Computed values

formula  symmetry  theory  formation energy [eV/atom]
Y2Ni3Al  #194  r2SCAN  -0.47
CaS2O3·6H2O  #2  r2SCAN+rVV10  -1.30
Mg2Pt3CuSi4  #115  r2SCAN  -0.53
Sc2Fe3Sn  P63/mmc  r2SCAN  -0.27